Calculated properties

rhombohedral Sc2Se4Sn (R-3m)
functional: r²SCAN+rVV10
directionally averaged hole effective mass (harmonic mean): 0.646 m₀

monoclinic CuS (C2/c)
functional: DFT (r2SCAN)
avg. 1NN shell distance (Cu site): 2.285 angstrom

rhombohedral FH6NSi (R3m), at p = 2 GPa
functional: HSE06+D3
cell volume per atom: 9 Å^3/atom

Sn2LaTaO6 (R-3)
functional: DFT (r2SCAN)
ΔHf: -2.5 eV/atom

monoclinic ordered Sc2P0.5As0.5Bi (P2/m), (010) plane strained biaxially by -2%
functional: DFT (r2SCAN)
longest P bond length in the first coordination shell: 2.713 angstrom
strain perpendicular to the (010) plane: 1.472 %

monoclinic CdPb3SeTe3 (Cm), (001) plane strained biaxially by +2%
functional: DFT (PBEsol)
effective mass of electrons: 0.17 m₀

tetragonal ordered Ba0.5Ca0.5TiO3 (P4/mmm)
functional: hybrid DFT (HSE06)
theoretical smallest valence-to-conduction band gap at the same k-point: 3.367 eV

cubic CoO (F-43m), ↑↑ spin arrangement
functional: WC
magnetic moment per atom: 0.9 μB/atom

YRh2B2C (I4/mmm), at 5 GPa
functional: hybrid DFT (HSE06)
frequency of the lowest Γ-point optical mode (negative values denote imaginary frequencies): 114.7 1/cm

CuAlTe2 (I-42d), -1.6% uniaxial strain along [100]
functional: PET-OMat-S (machine-learned potential)
cell volume per atom: 28 Å^3/atom

rhombohedral Ag2Cl6NaSc (R3)
functional: HSE06+BSE
binding energy E_bind of the lowest momentum-direct exciton: 1.255 eV
EX (lowest bright state): 3.357 eV
BSE refractive index at 589 nm: 1.960

Ba3PbO4 (Amm2)
functional: hybrid DFT (HSE06)
photon energy at which the absorption coefficient reaches 10 μm⁻¹: 3.723 eV
reflectance R at λ = 589 nm: 13.34 %
refractive index at a wavelength of 589 nm: 2.151
extinction coefficient at 589 nm: 0.000
refractive index at a wavelength of 193 nm: 2.012
extinction coefficient at 193 nm: 0.756

AgPd7Al8 (Cm)
functional: PET-OMat-S (machine-learned potential)
remark: without LO-TO splitting
highest-frequency Γ mode without LO–TO splitting: 342 1/cm

rhombohedral InO2Sb (R-3m)
functional: DFT (r2SCAN)
electronic DOS in a window of about ±0.2 eV centered on the Fermi energy: 0.142 states/eV per atom

monoclinic AgAuIn6Ni4 (P2/m)
functional: DFT (PBEsol)
cell volume per atom: 19 Å^3/atom

YIn3N4 (Pm-3m), on the lattice of ScIn3N4
functional: DFT (PBEsol)
incompressibility: 228 GPa